Simulation summary

| Compound | Case | Method | Remark | Result |
|---|---|---|---|---|
| InGaZnO$_4$ with an amorphous structure | O atom (bonded to 3 In and 1 Zn; 2.99 Å from the defect) at interstitial H (charge +1; as a hydroxyl; nearest metals Zn at 2.2 Å, Zn at 2.4 Å, Zn at 2.7 Å, In at 2.7 Å and In at 2.9 Å) | DFT-r2SCAN | such values missed their lab check; a learned potential made the glass | oxygen-17 quadrupolar coupling C_Q -2.78 MHz; EFG asymmetry parameter η 0.83 |
| In$_2$O$_3$ with an amorphous structure | O atom (bonded to 4 In; 2.96 Å from the defect) at interstitial H (charge -1; as H on metal; nearest metals In at 1.8 Å, In at 1.9 Å, In at 3.2 Å, In at 3.3 Å and In at 3.4 Å) | LAK on r2SCAN geometries | such values missed their lab check; a learned potential made the glass; usually not the lowest form at this charge; includes a lasting rearrangement of the glass | oxygen-17 quadrupolar coupling C_Q 2.43 MHz |